First-principles data

GeSe$_2$ (I-42d, #122), under an applied pressure of 4 GPa; r2SCANh; theoretical electronic band gap: 1.97 eV; vs experiment: GeSe2 (amorphous) at ambient pressure: optical gap = 2.2 eV (optical absorption)